1. Sb at the Σ13 (431)[-111] symmetric tilt grain boundary in bcc Mo, substituting on the most compressed Mo site, one solute atom per 1.01 nm²: r²SCAN (remark: this method missed its lab check) impurity segregation energy with respect to the substitutional position in bulk Mo (negative = attractive) -0.43 eV